Relaxed structures from a DFT study of these cases:
- an N dangling bond (backed by three Ga) with added F near the interface of Si3N4 on the polar faces of GaN
- an N dangling bond (backed by three Ga) near the interface of Si3N4 on the polar faces of GaN

They can include metastable forms and reference structures, such as a clean host or a free molecule. Learned potentials proposed many of the starting structures, and made any amorphous part.

A periodic cell (FGa75H20N146Si50, charge -1, net moment 1 μB), relaxed in HSE06:
292
Lattice="11.4786 0 0 -0.4415 11.4701 0 -0.2932 -0.2245 23.9293" pbc="T T T"
H 7.186 10.337 0.029
N 10.17 1.25 0.455
N 0.033 6.637 0.535
N 9.187 4.417 0.69
N 7.003 1.978 0.842
N 3.851 2.732 0.849
N 0.766 3.581 0.846
N 6.133 4.992 0.763
N 4.332 11.099 0.795
N 1.703 0.47 0.933
N 3.057 5.787 0.9
N 8.305 7.365 0.924
N 5.275 8.087 0.906
N 2.183 8.867 0.862
N 10.548 9.652 0.994
N 7.417 10.416 1.011
Ga 8.75 2.512 1.254
Ga 10.135 7.827 1.332
Ga 9.22 11.001 1.295
Ga 0.403 1.701 1.378
Ga 5.696 3.188 1.413
Ga 10.955 4.886 1.416
Ga 4.758 6.272 1.417
Ga 1.782 7.046 1.365
Ga 0.878 10.206 1.388
Ga 6.537 0.283 1.47
Ga 3.406 0.919 1.462
Ga 2.586 4.09 1.471
Ga 7.845 5.571 1.454
Ga 3.93 9.351 1.499
Ga 7.01 8.629 1.561
N 8.8 2.516 3.282
N 10.967 4.842 3.342
N 10.104 7.845 3.318
N 9.214 10.951 3.305
N 6.537 0.204 3.423
N 3.489 0.959 3.423
N 0.35 1.757 3.359
N 5.656 3.272 3.38
N 2.57 4.007 3.418
N 7.875 5.557 3.38
N 4.818 6.325 3.393
N 1.691 7.097 3.36
N 3.915 9.372 3.424
N 0.823 10.132 3.387
N 7.005 8.62 3.469
Ga 1.687 0.465 3.979
Ga 10.089 1.245 4
Ga 7.015 2.007 3.961
Ga 3.904 2.743 4.037
Ga 0.802 3.521 4.006
Ga 9.212 4.277 3.983
Ga 6.104 5.038 4.024
Ga 3.024 5.814 3.979
Ga -0.051 6.609 4.02
Ga 8.351 7.34 4.019
Ga 2.126 8.867 4.027
Ga 10.53 9.654 3.965
Ga 7.458 10.434 4.014
Ga 5.232 8.091 4.062
Ga 4.347 11.163 4.069
N 7.004 1.991 5.938
N 9.211 4.279 5.939
N 10.523 9.649 5.936
N 1.686 0.462 5.965
N 10.088 1.225 5.967
N 3.899 2.747 5.989
N 0.805 3.516 5.964
N 6.112 5.036 5.968
N 3.018 5.809 5.951
N -0.069 6.586 5.97
N 8.339 7.346 5.964
N 5.224 8.098 5.999
N 2.129 8.876 5.979
N 7.451 10.415 5.969
N 4.341 11.161 6.013
Ga 6.557 0.211 6.605
Ga 3.442 0.967 6.627
Ga 0.377 1.733 6.625
Ga 8.759 2.495 6.589
Ga 5.67 3.246 6.596
Ga 2.574 4.028 6.604
Ga 10.975 4.792 6.596
Ga 7.88 5.555 6.568
Ga 4.779 6.302 6.603
Ga 1.709 7.087 6.598
Ga 10.099 7.882 6.603
Ga 7 8.626 6.583
Ga 3.891 9.372 6.619
Ga 0.804 10.154 6.617
Ga 9.213 10.911 6.615
N 8.751 2.494 8.543
N 5.659 3.235 8.548
N 10.985 4.789 8.547
N 7.871 5.563 8.505
N 1.709 7.086 8.542
N 6.987 8.625 8.528
N 6.541 0.192 8.567
N 3.439 0.963 8.584
N 0.381 1.725 8.6
N 2.571 4.018 8.563
N 4.78 6.286 8.551
N 10.101 7.902 8.555
N 3.883 9.354 8.559
N 0.807 10.145 8.593
N 9.207 10.904 8.577
Ga 9.198 4.297 9.129
Ga -0.062 6.599 9.144
Ga 8.326 7.352 9.124
Ga 5.224 8.078 9.148
Ga 10.079 1.223 9.197
Ga 6.984 1.976 9.192
Ga 3.889 2.748 9.222
Ga 0.827 3.511 9.244
Ga 6.119 5.014 9.162
Ga 3.005 5.798 9.207
Ga 2.124 8.858 9.229
Ga 7.435 10.394 9.197
Ga 4.311 11.137 9.184
Ga 1.698 0.437 9.286
Ga 10.539 9.676 9.293
N 9.189 4.33 11.049
N 8.33 7.368 11.037
N 10.051 1.232 11.137
N 6.129 4.974 11.111
N -0.072 6.627 11.062
N 5.229 8.037 11.082
N 4.268 11.081 11.119
N 6.979 1.954 11.158
N 3.885 2.749 11.176
N 0.819 3.521 11.237
N 2.993 5.796 11.152
N 2.131 8.827 11.186
N 7.417 10.385 11.165
N 1.704 0.415 11.264
N 10.542 9.734 11.326
Ga 6.464 0.149 11.726
Ga 8.761 2.555 11.695
Ga 10.95 4.858 11.653
Ga 7.86 5.61 11.713
Ga 4.787 6.24 11.716
Ga 10.076 7.887 11.738
Ga 6.981 8.575 11.71
Ga 0.342 1.703 11.848
Ga 5.654 3.207 11.785
Ga 1.662 7.046 11.827
Ga 3.916 9.27 11.764
Ga 3.476 0.953 11.867
Ga 2.594 4.045 11.933
Ga 9.115 10.992 11.878
Ga 0.918 10.095 12.03
H 3.711 1.097 13.446
H 0.202 1.511 13.39
N 8.925 2.935 13.542
N 6.096 0.003 13.557
N 10.781 5.177 13.581
N 8.066 5.746 13.623
N 5.001 6.076 13.608
N 9.968 7.79 13.629
N 6.956 8.25 13.591
N 1.378 7.118 13.744
N 2.937 4.26 13.807
N 4.034 8.657 13.75
N 9.015 -0.022 13.94
N 5.564 3.115 13.88
H -0.032 4.517 14.01
N 1.555 9.796 13.976
H 6.533 3.369 14.099
Si 9.14 4.552 14.076
Si 8.37 7.386 14.146
H 4.241 9.586 14.143
Si 5.468 7.588 14.204
Si -0.241 6.814 14.262
Si 4.537 4.629 14.373
H 0.45 2.646 14.465
Si 2.36 8.318 14.51
H 9.316 10.961 14.494
Si 5.602 1.324 14.601
Si 6.948 11.165 14.631
Si 8.831 1.702 14.708
N 0.546 3.391 15.155
N 7.257 1.361 15.289
Si 2.167 3.897 15.284
Si 0.902 10.577 15.284
N 1.529 0.787 15.511
N 9.194 4.305 15.74
N 10.68 10.635 15.672
N 8.422 7.806 15.845
N 4.65 0.457 15.907
N 10.102 1.827 15.878
N 3.354 2.728 15.86
N 5.654 7.639 15.911
N 6.566 10.153 15.925
N -0.414 6.752 15.999
N 4.685 4.819 16.099
Si 10.606 3.445 16.172
N 2.772 8.031 16.194
Si -0.104 0.792 16.268
Si 3.014 1.165 16.297
H 9.028 5.087 16.358
N 1.939 5.239 16.41
Si 7.008 8.563 16.441
Si 9.774 7.55 16.869
Si 4.337 7.927 16.912
N 1.279 10.009 16.934
Si 5.25 10.853 16.928
Si 4.519 3.329 16.995
H 6.416 2.056 17.073
Si 3.429 5.38 17.224
Si 0.479 5.738 17.153
Si -0.374 10.198 17.317
N 4.222 9.57 17.543
N 11.061 4.197 17.61
N 5.686 2.359 17.72
Si 2.484 9.16 17.705
H 6.81 6.03 17.849
N 2.6 1.332 17.945
N 10.23 8.899 17.852
N -0.164 0.333 17.966
N 9.398 6.408 18.08
N 4.05 6.688 18.112
N 7.062 8.754 18.149
N 6.817 0.117 18.154
N 3.488 3.984 18.217
H 2.125 0.566 18.399
N 0.598 6.748 18.568
H 8.714 2.132 18.795
Si 7.934 5.974 18.8
Si 7.334 10.362 18.859
Si 2.687 2.7 18.969
N 9.667 2.194 19.133
Si 10.067 3.871 19.057
Si 5.887 1.283 19.157
N 8.361 4.414 19.35
Si 10.385 0.654 19.414
Si 10.572 6.508 19.368
N 2.12 8.83 19.433
N 8.93 10.681 19.439
Si 10.032 9.279 19.532
Si 6.503 8.105 19.721
Si 4.272 6.278 19.837
Si 1.598 7.261 19.933
N 5.023 -0.056 19.958
N 1.319 3.016 19.993
N 3.839 2.245 20.131
N 10.941 4.97 20.069
N 5.421 4.89 20.187
N 7.5 6.839 20.249
N -0.096 9.987 20.228
N 2.555 5.848 20.274
N 9.874 7.776 20.286
N 4.909 7.908 20.284
N 6.66 9.735 20.32
N 6.412 2.479 20.367
Si 7.106 4.049 20.443
N 2.144 0.299 20.561
Si 1.136 4.65 20.614
Si 3.781 0.658 20.834
Si 4.899 3.34 20.764
Si 4.837 9.767 20.814
Si 1.607 10.038 20.835
H -0.509 10.614 20.924
N 10.994 0.941 21.15
Si 1.146 1.576 21.082
N 0.648 7.332 21.502
Si 8.7 7.364 21.46
H 0.083 8.175 21.456
N 3.281 9.954 21.649
Si 7.309 10.085 21.918
N 8.41 0.273 22.15
N 7.365 4.302 22.183
N 0.778 4.83 22.326
N 8.208 8.715 22.334
N 4.519 3.636 22.42
N 9.547 6.019 22.357
F 0.969 9.867 22.376
N 5.617 10.177 22.43
H 7.593 0.808 22.455
N 4.111 0.948 22.505
Si 9.834 1.257 22.493
N 10.129 3.037 22.54
N 1.683 2.303 22.565
H 5.492 6.123 22.567
Si -0.172 6.229 22.629
Si 8.974 4.394 22.837
Si 5.786 4.724 22.935
Si 0.388 3.355 23.049
Si 4.122 10.839 22.963
Si 3.437 2.402 23.053
H 7.96 7.313 23.844
H 5.019 7.919 23.818
H 1.901 8.699 23.771

A periodic cell (FGa75H20N146Si50, charge -2), relaxed in HSE06:
292
Lattice="11.4786 0 0 -0.4415 11.4701 0 -0.2932 -0.2245 23.9293" pbc="T T T"
H 7.229 10.318 0.037
N 10.171 1.248 0.459
N 0.036 6.629 0.535
N 9.188 4.412 0.692
N 7.008 1.977 0.846
N 6.138 4.993 0.77
N 4.339 11.099 0.796
N 3.854 2.73 0.855
N 0.765 3.583 0.85
N 3.062 5.787 0.91
N 8.319 7.369 0.934
N 5.281 8.09 0.918
N 2.187 8.871 0.869
N 10.571 9.651 0.862
N 1.709 0.464 0.953
N 7.437 10.414 1.021
Ga 8.764 2.495 1.256
Ga 10.158 7.926 1.311
Ga 9.297 10.917 1.269
Ga 0.406 1.692 1.377
Ga 5.703 3.185 1.417
Ga 10.956 4.904 1.415
Ga 4.762 6.276 1.423
Ga 1.779 7.053 1.36
Ga 0.798 10.186 1.352
Ga 6.559 0.273 1.468
Ga 3.405 0.908 1.472
Ga 2.585 4.089 1.473
Ga 7.86 5.583 1.455
Ga 3.924 9.352 1.503
Ga 7.024 8.63 1.568
N 8.802 2.517 3.288
N 10.972 4.84 3.346
N 10.104 7.833 3.337
N 9.208 10.957 3.327
N 6.54 0.203 3.427
N 3.498 0.961 3.432
N 0.351 1.758 3.365
N 5.66 3.272 3.385
N 2.573 4.007 3.424
N 7.877 5.556 3.386
N 4.821 6.325 3.401
N 1.694 7.096 3.365
N 3.922 9.371 3.431
N 0.841 10.137 3.405
N 7.01 8.619 3.48
Ga 10.537 9.654 3.92
Ga 1.689 0.456 3.969
Ga 10.09 1.235 3.997
Ga 7.021 2.004 3.957
Ga 3.907 2.743 4.036
Ga 0.801 3.519 4.002
Ga 9.216 4.278 3.98
Ga 6.11 5.039 4.023
Ga 3.024 5.816 3.976
Ga -0.054 6.614 4.017
Ga 8.364 7.342 4.018
Ga 2.124 8.874 4.023
Ga 7.472 10.436 4.013
Ga 5.239 8.093 4.061
Ga 4.353 11.162 4.067
N 7.006 1.991 5.942
N 9.214 4.279 5.943
N 10.527 9.649 5.933
N 1.69 0.467 5.971
N 10.091 1.229 5.976
N 3.903 2.748 5.994
N 0.808 3.517 5.967
N 6.115 5.036 5.972
N 3.022 5.808 5.955
N -0.064 6.583 5.978
N 8.339 7.345 5.973
N 5.227 8.097 6.004
N 2.135 8.873 5.986
N 7.45 10.415 5.979
N 4.344 11.161 6.018
Ga 6.561 0.21 6.602
Ga 3.443 0.967 6.622
Ga 0.38 1.733 6.621
Ga 8.763 2.495 6.586
Ga 5.673 3.246 6.593
Ga 2.575 4.028 6.6
Ga 10.978 4.793 6.592
Ga 7.884 5.557 6.565
Ga 4.782 6.302 6.599
Ga 1.712 7.088 6.595
Ga 10.104 7.887 6.591
Ga 7.003 8.626 6.58
Ga 3.893 9.371 6.617
Ga 0.803 10.154 6.601
Ga 9.22 10.908 6.602
N 8.751 2.495 8.546
N 5.661 3.235 8.55
N 7.873 5.562 8.508
N 1.712 7.086 8.545
N 6.988 8.625 8.531
N 6.542 0.193 8.571
N 3.441 0.965 8.586
N 0.383 1.726 8.604
N 2.572 4.018 8.565
N 10.986 4.788 8.55
N 4.781 6.286 8.553
N 10.103 7.902 8.555
N 3.886 9.354 8.562
N 0.81 10.146 8.591
N 9.208 10.905 8.577
Ga 9.199 4.297 9.125
Ga -0.061 6.6 9.138
Ga 8.329 7.353 9.119
Ga 5.225 8.079 9.144
Ga 10.08 1.223 9.191
Ga 6.985 1.977 9.189
Ga 3.891 2.748 9.218
Ga 0.828 3.511 9.24
Ga 6.12 5.014 9.158
Ga 3.006 5.798 9.204
Ga 2.124 8.859 9.223
Ga 7.438 10.395 9.19
Ga 4.313 11.138 9.18
Ga 1.699 0.436 9.28
Ga 10.541 9.676 9.283
N 9.189 4.331 11.049
N 8.331 7.369 11.036
N 10.051 1.233 11.135
N 6.129 4.975 11.111
N -0.071 6.628 11.061
N 5.229 8.037 11.082
N 4.268 11.082 11.119
N 6.979 1.955 11.158
N 3.885 2.751 11.176
N 0.82 3.522 11.238
N 2.993 5.797 11.152
N 2.131 8.828 11.185
N 7.417 10.386 11.165
N 1.705 0.416 11.265
N 10.543 9.735 11.325
Ga 10.95 4.859 11.649
Ga 6.464 0.15 11.722
Ga 8.762 2.555 11.691
Ga 7.861 5.611 11.709
Ga 4.787 6.241 11.713
Ga 10.076 7.888 11.734
Ga 6.982 8.575 11.705
Ga 0.342 1.704 11.845
Ga 5.654 3.209 11.783
Ga 1.662 7.048 11.824
Ga 3.915 9.271 11.759
Ga 3.476 0.954 11.864
Ga 2.593 4.046 11.93
Ga 9.115 10.991 11.871
Ga 0.917 10.096 12.027
H 3.716 1.101 13.444
H 0.202 1.513 13.387
N 8.923 2.936 13.539
N 6.092 0.003 13.554
N 10.779 5.178 13.578
N 8.065 5.747 13.621
N 4.999 6.077 13.607
N 9.966 7.791 13.626
N 6.954 8.249 13.588
N 1.376 7.119 13.742
N 4.032 8.657 13.748
N 2.933 4.264 13.806
N 9.011 -0.021 13.938
N 5.56 3.116 13.879
H -0.034 4.517 14.008
N 1.551 9.796 13.979
H 6.528 3.37 14.099
Si 9.139 4.553 14.073
Si 8.368 7.386 14.144
H 4.238 9.587 14.141
Si 5.466 7.589 14.202
Si -0.243 6.815 14.26
Si 4.532 4.631 14.371
H 0.448 2.646 14.462
Si 2.357 8.319 14.509
H 9.312 10.962 14.493
Si 5.597 1.324 14.598
Si 6.944 11.166 14.629
Si 8.828 1.703 14.705
N 0.543 3.393 15.151
N 7.253 1.362 15.282
Si 2.163 3.9 15.283
Si 0.897 10.575 15.289
N 1.525 0.786 15.511
N 9.192 4.306 15.736
N 10.677 10.634 15.679
N 8.42 7.807 15.842
N 4.645 0.457 15.903
N 10.101 1.826 15.867
N 3.348 2.729 15.855
N 5.651 7.64 15.908
N 6.561 10.153 15.92
N -0.417 6.753 15.996
N 4.677 4.821 16.096
Si 10.601 3.443 16.169
N 2.77 8.031 16.191
Si -0.109 0.792 16.268
Si 3.01 1.167 16.295
H 9.028 5.088 16.355
N 1.934 5.241 16.408
Si 7.006 8.565 16.44
Si 9.773 7.552 16.868
Si 4.335 7.927 16.91
N 1.276 10.009 16.938
Si 5.247 10.855 16.928
Si 4.512 3.331 16.991
H 6.422 2.069 17.077
Si 3.423 5.382 17.225
Si 0.473 5.738 17.155
Si -0.376 10.204 17.328
N 4.218 9.57 17.538
N 11.06 4.191 17.606
N 5.681 2.365 17.713
Si 2.481 9.158 17.706
H 6.822 6.01 17.818
N 10.223 8.902 17.85
N 2.599 1.335 17.942
N -0.163 0.345 17.966
N 6.806 0.121 18.147
N 9.401 6.406 18.075
N 4.047 6.689 18.109
N 7.058 8.756 18.146
N 3.481 3.984 18.212
H 2.13 0.568 18.401
N 0.594 6.753 18.564
Si 7.933 5.966 18.784
Si 7.326 10.368 18.854
Si 2.688 2.699 18.974
N 9.669 2.195 19.128
Si 10.065 3.869 19.051
Si 5.874 1.291 19.153
H 8.658 2.158 19.155
Si 10.387 0.653 19.421
N 8.362 4.412 19.352
Si 10.568 6.511 19.373
N 2.118 8.827 19.43
N 8.923 10.686 19.431
Si 10.02 9.278 19.532
Si 6.501 8.107 19.724
Si 4.269 6.28 19.839
N 5.019 -0.051 19.949
Si 1.591 7.261 19.937
N 1.322 3.015 19.997
N 3.852 2.24 20.121
N 10.942 4.97 20.059
N 5.414 4.888 20.182
N 7.491 6.824 20.226
N -0.1 9.994 20.203
N 2.552 5.849 20.27
N 9.86 7.777 20.286
N 4.907 7.909 20.282
N 6.649 9.743 20.309
N 6.421 2.486 20.359
Si 7.099 4.068 20.447
N 2.14 0.305 20.551
Si 1.129 4.648 20.618
Si 3.778 0.65 20.838
Si 4.901 3.337 20.769
Si 4.835 9.777 20.81
Si 1.604 10.043 20.823
H -0.51 10.611 20.911
Si 1.14 1.574 21.089
N 10.994 0.928 21.16
N 0.64 7.327 21.496
Si 8.682 7.348 21.459
H 0.086 8.178 21.472
N 3.278 9.973 21.634
Si 7.296 10.072 21.918
N 8.413 0.259 22.152
N 7.361 4.307 22.184
N 0.772 4.828 22.324
N 9.544 6.01 22.349
N 8.134 8.673 22.31
F 0.972 9.858 22.349
N 4.519 3.632 22.422
N 5.607 10.183 22.422
H 7.601 0.785 22.488
N 4.107 0.95 22.504
Si 9.838 1.24 22.521
N 10.128 3.031 22.537
N 1.682 2.304 22.566
H 5.482 6.118 22.569
Si -0.176 6.231 22.644
Si 8.975 4.389 22.843
Si 5.785 4.723 22.947
Si 4.119 10.842 22.968
Si 3.435 2.401 23.062
Si 0.383 3.355 23.056
H 5.03 7.921 23.83
H 1.9 8.7 23.779
H 7.968 7.324 23.855
